Computed values

Calculations on O at a vacancy of Au near Au on Al's site in AlAu in P2_1/m, No. 11 (replacing one 2e Al atom whose nearest neighbor is Au at 2.61 Å, cell with β = 92°) with r²SCAN (remark: may depend on the cell's size) yield a displacement of the O atom from the nearest ideal Au lattice site of 1.22 Å.